NdTiTaO₆ (space group P312)
functional: r2SCANh
density: 6.60 g/cm³
energy above competing phases: 37 meV/atom

MgI (space group P63/mmc)
functional: r2SCAN+rVV10
density: 3.44 g/cm³
energy above competing phases: 218 meV/atom
cohesive energy: 2.33 eV/atom

RbAuZn₂ (space group R3m)
functional: r2SCAN
density: 6.19 g/cm³
energy above competing phases: -22 meV/atom
cohesive energy: 2.00 eV/atom
states at Fermi level: 0.33 per eV per atom

YAu₂Si₂ (space group I4/mmm)
functional: r2SCAN
density: 9.75 g/cm³
energy above competing phases: 7 meV/atom
cohesive energy: 4.64 eV/atom
states at Fermi level: 0.23 per eV per atom